First-principles data

| compound | symmetry | method | remark | result |
|---|---|---|---|---|
| Co4 Ge4 Nb3 Ta1 | P-43m, no. 215 | LDA | - | polycrystalline shear modulus in the Voigt-Reuss-Hill approximation 111.3 GPa; VRH Young's modulus 284.3 GPa; frequency of the highest optical mode at Γ in the computed cell 319.4 cm-1; formation energy referenced to the F-43m phases of NbCoGe and TaCoGe -0.301 meV atom⁻¹; Poisson's ratio (Voigt–Reuss–Hill average) 0.277; polycrystalline longitudinal sound velocity 6.217 km/s |
| Ti3WCN | Imm2 | MACE-MPA-0 (machine-learned potential) | - | polycrystalline shear modulus in the Voigt-Reuss-Hill approximation 88.66 GPa; VRH Young's modulus 229.2 GPa; Poisson's ratio (Voigt–Reuss–Hill average) 0.293; polycrystalline longitudinal sound velocity 6.255 km/s; polycrystalline transverse sound velocity 3.387 km/s; Debye characteristic temperature from elastic data 482.9 K |
| Ba1 Mo1 O6 P1 | P312, no. 149 | SevenNet-l3i5 (machine-learned potential) | not the ground state | polycrystalline shear modulus in the Voigt-Reuss-Hill approximation 36.41 GPa; VRH Young's modulus 98.23 GPa; elastic stiffness coefficient c11 217.1 GPa; elastic stiffness coefficient c12 133.6 GPa; elastic stiffness coefficient c13 55.47 GPa; elastic stiffness coefficient c33 126.7 GPa |
| As2 Au2 Ca1 Sr1 | Imm2, no. 44 | optPBE-vdW | - | polycrystalline shear modulus in the Voigt-Reuss-Hill approximation 27.50 GPa; VRH Young's modulus 71.29 GPa; frequency of the highest optical mode at Γ in the computed cell 194.1 cm-1; Poisson's ratio (Voigt–Reuss–Hill average) 0.296; polycrystalline longitudinal sound velocity 3.529 km/s; polycrystalline transverse sound velocity 1.899 km/s |
| Ba2 O6 Sr1 Zn3 | C2, no. 5 | rigid-ion Morse (force field) | - | polycrystalline shear modulus in the Voigt-Reuss-Hill approximation 28.91 GPa; VRH Young's modulus 77.12 GPa; frequency of the highest optical mode at Γ in the computed cell 726.6 cm-1; formation energy referenced to the P3121 phases of BaZnO₂ and SrZnO₂ -0.845 meV atom⁻¹; Poisson's ratio (Voigt–Reuss–Hill average) 0.334; polycrystalline longitudinal sound velocity 4.585 km/s |
| Co4 Rh1 Zr1 | F-43m, no. 216 | MACE-MPA-0 (machine-learned potential) | - | polycrystalline shear modulus in the Voigt-Reuss-Hill approximation 82.36 GPa; VRH Young's modulus 215.1 GPa; elastic stiffness coefficient c11 295.6 GPa; elastic stiffness coefficient c12 128.8 GPa; elastic stiffness coefficient c44 81.69 GPa; Poisson's ratio (Voigt–Reuss–Hill average) 0.306 |
| Cd2 Po1 S1 | I-42d, no. 122 | PBEsol | - | polycrystalline shear modulus in the Voigt-Reuss-Hill approximation 13.62 GPa; VRH Young's modulus 37.25 GPa; elastic stiffness coefficient c11 57.98 GPa; elastic stiffness coefficient c12 40.77 GPa; elastic stiffness coefficient c13 41.65 GPa; elastic stiffness coefficient c33 56.45 GPa |
| AlGa3N4 | Cm | PBEsol | - | polycrystalline shear modulus in the Voigt-Reuss-Hill approximation 110.3 GPa; VRH Young's modulus 277.8 GPa; frequency of the highest optical mode at Γ in the computed cell 693.5 cm-1; formation energy referenced to the P63mc phases of AlN and GaN 4.530 meV atom⁻¹; Poisson's ratio (Voigt–Reuss–Hill average) 0.259; Vickers hardness (empirical model) 16.65 GPa |
| D022 MoNi₃ | I4/mmm, no. 139 | SevenNet-0 (machine-learned potential) | - | polycrystalline shear modulus in the Voigt-Reuss-Hill approximation 60.14 GPa; VRH Young's modulus 165.6 GPa; elastic stiffness coefficient c11 254.7 GPa; elastic stiffness coefficient c12 209.7 GPa; elastic stiffness coefficient c13 201.8 GPa; elastic stiffness coefficient c33 285.8 GPa |
| Ni1 Si2 Zr1 | P4/nmm, no. 129 | PET-OMat-S (machine-learned potential) | - | polycrystalline shear modulus in the Voigt-Reuss-Hill approximation 89.38 GPa; VRH Young's modulus 219.3 GPa; elastic stiffness coefficient c11 235.3 GPa; elastic stiffness coefficient c12 89.75 GPa; elastic stiffness coefficient c13 89.83 GPa; elastic stiffness coefficient c33 197.0 GPa |
| C1 I1 La1 N2 | P2₁/m, no. 11 | PBEsol | - | polycrystalline shear modulus in the Voigt-Reuss-Hill approximation 37.84 GPa; VRH Young's modulus 96.49 GPa; Poisson's ratio (Voigt–Reuss–Hill average) 0.275; polycrystalline longitudinal sound velocity 4.640 km/s; polycrystalline transverse sound velocity 2.586 km/s |
| Hf3 Zr1 | Pmm2, no. 25 | PET-OMAD-S (machine-learned potential) | - | polycrystalline shear modulus in the Voigt-Reuss-Hill approximation 42.00 GPa; VRH Young's modulus 109.8 GPa; Poisson's ratio (Voigt–Reuss–Hill average) 0.307; polycrystalline longitudinal sound velocity 3.562 km/s; polycrystalline transverse sound velocity 1.880 km/s; Debye characteristic temperature from elastic data 223.7 K |
| As1 In4 P2 Sb1 | P-4m2, no. 115 | PET-OMAD-S (machine-learned potential) | - | polycrystalline shear modulus in the Voigt-Reuss-Hill approximation 23.95 GPa; VRH Young's modulus 62.59 GPa; elastic stiffness coefficient c11 90.62 GPa; elastic stiffness coefficient c12 27.04 GPa; elastic stiffness coefficient c13 43.76 GPa; elastic stiffness coefficient c33 75.39 GPa |
| Ag1 In1 Zr1 | F-43m, no. 216 | HSE06 | - | polycrystalline shear modulus in the Voigt-Reuss-Hill approximation 45.85 GPa; VRH Young's modulus 119.2 GPa; elastic stiffness coefficient c11 146.2 GPa; elastic stiffness coefficient c12 75.45 GPa; elastic stiffness coefficient c44 54.55 GPa; Poisson's ratio (Voigt–Reuss–Hill average) 0.299 |
| YInN2 | P3m1 | PBEsol | - | polycrystalline shear modulus in the Voigt-Reuss-Hill approximation 35.07 GPa; VRH Young's modulus 95.35 GPa; elastic stiffness coefficient c11 191.7 GPa; elastic stiffness coefficient c12 108.3 GPa; elastic stiffness coefficient c13 99.36 GPa |
| Cd1 Na2 Se4 Sn1 | I-4, no. 82 | MACE-MPA-0 (machine-learned potential) | - | polycrystalline shear modulus in the Voigt-Reuss-Hill approximation 7.41 GPa; VRH Young's modulus 20.36 GPa; elastic stiffness coefficient c11 39.50 GPa; elastic stiffness coefficient c12 21.67 GPa; elastic stiffness coefficient c13 23.91 GPa; elastic stiffness coefficient c33 27.13 GPa |
| Hf2 Ru1 Zn1 | P4/mmm, no. 123 | PET-OMat-S (machine-learned potential) | - | polycrystalline shear modulus in the Voigt-Reuss-Hill approximation 57.56 GPa; VRH Young's modulus 152.1 GPa; elastic stiffness coefficient c11 222.0 GPa; elastic stiffness coefficient c12 102.9 GPa; elastic stiffness coefficient c13 113.0 GPa; elastic stiffness coefficient c33 179.2 GPa |
| Au3 C6 Li1 Na2 | R32, no. 155 | PET-OMat-S+D3(BJ) (machine-learned potential) | - | polycrystalline shear modulus in the Voigt-Reuss-Hill approximation 19.54 GPa; VRH Young's modulus 50.44 GPa; elastic stiffness coefficient c11 25.38 GPa; elastic stiffness coefficient c12 17.61 GPa; elastic stiffness coefficient c13 -5.01 GPa; elastic stiffness coefficient c33 475.7 GPa |
| Ga2 Lu1 N3 | Imm2, no. 44 | SevenNet-0+D3(BJ) (machine-learned potential) | - | polycrystalline shear modulus in the Voigt-Reuss-Hill approximation 53.33 GPa; VRH Young's modulus 143.0 GPa; Poisson's ratio (Voigt–Reuss–Hill average) 0.341; polycrystalline longitudinal sound velocity 5.408 km/s; polycrystalline transverse sound velocity 2.657 km/s; Debye characteristic temperature from elastic data 377.2 K |
| Al5 As2 N2 Sb1 | R3m, no. 160 | PET-OMAD-S (machine-learned potential) | - | polycrystalline shear modulus in the Voigt-Reuss-Hill approximation 27.12 GPa; VRH Young's modulus 72.95 GPa; elastic stiffness coefficient c11 100.0 GPa; elastic stiffness coefficient c12 55.25 GPa; elastic stiffness coefficient c13 60.83 GPa; elastic stiffness coefficient c33 178.7 GPa |
| F6 Ga1 Hg1 Rb1 | P312, no. 149 | PBEsol | - | polycrystalline shear modulus in the Voigt-Reuss-Hill approximation 10.35 GPa; VRH Young's modulus 27.85 GPa; elastic stiffness coefficient c11 63.84 GPa; elastic stiffness coefficient c12 44.72 GPa; elastic stiffness coefficient c13 17.95 GPa |
| Ga5N2P2As | R3m | PET-OMat-S (machine-learned potential) | - | polycrystalline shear modulus in the Voigt-Reuss-Hill approximation 49.13 GPa; VRH Young's modulus 123.7 GPa; elastic stiffness coefficient c11 147.3 GPa; elastic stiffness coefficient c12 49.59 GPa; elastic stiffness coefficient c13 44.83 GPa; elastic stiffness coefficient c33 200.4 GPa |
| Ba1 Ge1 Mg1 | F-43m, no. 216 | PBEsol | - | polycrystalline shear modulus in the Voigt-Reuss-Hill approximation 8.65 GPa; VRH Young's modulus 23.91 GPa; frequency of the highest optical mode at Γ in the computed cell 194.5 cm-1; formation energy referenced to the Fm-3m phases of Mg₂Ge and Ba₂Ge 2.691 meV atom⁻¹; Poisson's ratio (Voigt–Reuss–Hill average) 0.383 |
| Au4 In1 Y1 | Cmmm, no. 65 | PET-OMat-S (machine-learned potential) | - | polycrystalline shear modulus in the Voigt-Reuss-Hill approximation 25.42 GPa; VRH Young's modulus 70.18 GPa; Poisson's ratio (Voigt–Reuss–Hill average) 0.381; polycrystalline longitudinal sound velocity 3.114 km/s; polycrystalline transverse sound velocity 1.368 km/s; Debye characteristic temperature from elastic data 168.8 K |
| C5 Ge1 Si4 | I-4m2, no. 119 | PET-OMAD-S (machine-learned potential) | - | polycrystalline shear modulus in the Voigt-Reuss-Hill approximation 164.7 GPa; VRH Young's modulus 390.0 GPa; elastic stiffness coefficient c11 457.2 GPa; elastic stiffness coefficient c12 30.73 GPa; elastic stiffness coefficient c13 130.6 GPa; elastic stiffness coefficient c33 354.0 GPa |
| Br2 Cl4 Cs2 Se1 | I4/mmm, no. 139 | PET-OMat-S+D3(BJ) (machine-learned potential) | - | polycrystalline shear modulus in the Voigt-Reuss-Hill approximation 7.08 GPa; VRH Young's modulus 17.70 GPa; elastic stiffness coefficient c11 21.62 GPa; elastic stiffness coefficient c12 6.53 GPa; elastic stiffness coefficient c13 8.76 GPa; elastic stiffness coefficient c33 15.61 GPa |
| Ir2 Li1 Y2 | Immm, no. 71 | PET-OMat-S (machine-learned potential) | - | polycrystalline shear modulus in the Voigt-Reuss-Hill approximation 32.44 GPa; VRH Young's modulus 86.87 GPa; Poisson's ratio (Voigt–Reuss–Hill average) 0.339; polycrystalline longitudinal sound velocity 3.748 km/s; polycrystalline transverse sound velocity 1.849 km/s; Debye characteristic temperature from elastic data 228.0 K |
| Hf2 Pt1 Se8 Sn1 | P3m1, no. 156 | rVV10 | - | polycrystalline shear modulus in the Voigt-Reuss-Hill approximation 21.14 GPa; VRH Young's modulus 53.46 GPa; elastic stiffness coefficient c11 112.8 GPa; elastic stiffness coefficient c12 30.37 GPa; elastic stiffness coefficient c13 17.47 GPa; elastic stiffness coefficient c33 37.34 GPa |
| As1 Bi3 F4 O4 | P1, no. 1 | SevenNet-0+D3(BJ) (machine-learned potential) | - | polycrystalline shear modulus in the Voigt-Reuss-Hill approximation 13.90 GPa; VRH Young's modulus 35.31 GPa; Poisson's ratio (Voigt–Reuss–Hill average) 0.270 |
| Al2 Pt1 Ru2 Ti1 | Cmmm, no. 65 | PET-OMAD-S (machine-learned potential) | - | polycrystalline shear modulus in the Voigt-Reuss-Hill approximation 107.9 GPa; VRH Young's modulus 275.1 GPa; Poisson's ratio (Voigt–Reuss–Hill average) 0.275; polycrystalline longitudinal sound velocity 5.881 km/s; polycrystalline transverse sound velocity 3.277 km/s; Debye characteristic temperature from elastic data 453.5 K |
| N2 Ni1 Y2 | I4/mmm, no. 139 | MACE-MPA-0 (machine-learned potential) | - | polycrystalline shear modulus in the Voigt-Reuss-Hill approximation 81.02 GPa; VRH Young's modulus 205.3 GPa; elastic stiffness coefficient c11 278.0 GPa; elastic stiffness coefficient c12 87.83 GPa; elastic stiffness coefficient c13 76.24 GPa; elastic stiffness coefficient c33 284.4 GPa |
| Ba2 Mg6 N6 Sr1 | P-31m, no. 162 | PET-OMat-S+D3(BJ) (machine-learned potential) | - | polycrystalline shear modulus in the Voigt-Reuss-Hill approximation 68.61 GPa; VRH Young's modulus 166.2 GPa; frequency of the highest optical mode at Γ in the computed cell 491.8 cm-1; formation energy referenced to the P-3m1 phases of SrMg₂N₂ and BaMg₂N₂ 11.91 meV atom⁻¹; Poisson's ratio (Voigt–Reuss–Hill average) 0.211; polycrystalline longitudinal sound velocity 6.605 km/s |